Computed values

At the r²SCAN+rVV10//rev-vdW-DF2 level, the reaction Ru(C6H6)(chd)* + O* → Ru(C6H6)* + cyclo[CH(O)CH2CH2CHCHCH]* on Ru(0001) precovered with 5.0 O per nm² (1.59 nm² cell, chd: 1,3-cyclohexadiene) (remark: the same calculation in rev-vdW-DF2 missed its lab check on clean surfaces' barriers; only an estimate, as no saddle converged) shows a transition-state energy relative to the separately adsorbed reactants of 4.77 eV.
At the scalar-relativistic LDA level, an isolated neutral Cr–Pb atom pair (lowest electronic state found, relative to the separate atoms) (remark: not checked against measurements; lacks spin-orbit coupling, which matters here) shows an interaction energy ΔE_int at 1 Å of 186.5 eV, an interaction energy ΔE_int at 1.1 Å of 123.5 eV, an interaction energy ΔE_int at 1.2 Å of 82.19 eV, an interaction energy ΔE_int at 1.3 Å of 54.29 eV, an interaction energy ΔE_int at 1.4 Å of 35.33 eV and an interaction energy ΔE_int at 1.5 Å of 22.68 eV.
At the r²SCAN+rVV10 level, wurtzite-structure GaN with 41.7% of its cation sites occupied by Sc ((0001) film at +3% biaxial strain, one quasi-random Ga28Sc20N48 cell) (remark: this method missed its lab check) shows an ion-clamped dielectric constant perpendicular to c of 6.00 and an electronic dielectric constant along [0001] of 6.20.
At the scalar-relativistic PBE0 level, an isolated neutral Ti–V atom pair (lowest electronic state found, relative to the separate atoms) (remark: not checked against measurements) shows an interaction energy ΔE_int at 1.1 Å of 33.51 eV, an interaction energy ΔE_int at 1.2 Å of 18.72 eV, an interaction energy ΔE_int at 1.3 Å of 9.659 eV, an interaction energy ΔE_int at 1.4 Å of 4.039 eV, an interaction energy ΔE_int at 1.5 Å of 1.011 eV and an interaction energy ΔE_int at 1.6 Å of -0.420 eV.
According to r²SCAN+rVV10, the etch step (*O)2(*S)SiF + HF(g) + NH3(g) → (*O)(*S)SiF2 + *OH + NH3(g) (HF breaking the Si-O back bond, with NH3 as the proton's relay; S in place of one of the site's O neighbours) on hydroxylated α-cristobalite SiO2(101) surface with a single-silanol density of 4.9 OH/nm² (1.63 nm² cell) has a new silicon–fluorine bond length in the product of 1.59 Å and a new oxygen–hydrogen bond length in the product of 0.96 Å.
According to r²SCAN+rVV10, the reaction Zr(acac)* + F* + Hacac(g) → Zr(acac)2* + HF(g) at a top Zr atom (originally bonded to already come out onto the surface, 6.4 Å from its site, and has 6 F) on fluorinated monoclinic ZrO2(-111), with 18.0 F per nm² (in a rebuilt form of the surface, 1.33 nm² cell) (remark: not checked against measurements; crowded by its periodic images; includes a rearrangement of the surface; the surface has many rebuilt forms, and lower ones may exist; the surface is metastable, as it has a lower form) has an energy of reaction for ligand uptake of -0.70 eV.
At the transition-state theory on r²SCAN+rVV10 level, the reaction Hf(NMe2)4 → C8H23HfN4* + H* (by C-H scission; Hf(NMe2)4 = tetrakis(dimethylamido)hafnium) at a full inhibitor layer of butanethiol (bound by BuSH → C4H9S* + ½ H2; 6.1 per nm²), less one molecule per cell, on clean (111) facet of Cu (1.48 nm² cell, gas at 10 Pa) (remark: not checked against measurements; a higher saddle may lie on the way; with estimated vibrations) shows an Arrhenius activation energy of the surface reaction starting from the adsorbed state at 250 °C of 3.09 eV, a log10 of the forward prefactor in s⁻¹ at 250 °C, with the adsorbed state as the initial state of 9.9, a log10 of the forward rate constant from the adsorbed state (s⁻¹) at 250 °C of -19.9 and a decadic logarithm of the reaction probability per incident molecule at 250 °C of -33.3.
At the HSE06 on r²SCAN geometries level, an In atom (bonded to 5 O at 2.08 to 2.63 Å) in amorphous In-Ga-Zn oxide (In:Ga:Zn = 1:3:6) (defect-free, quenched sample 2) (remark: such values missed their lab check, which had only other elements; a learned potential made the glass) shows a ¹¹⁵In C_Q of 257 MHz.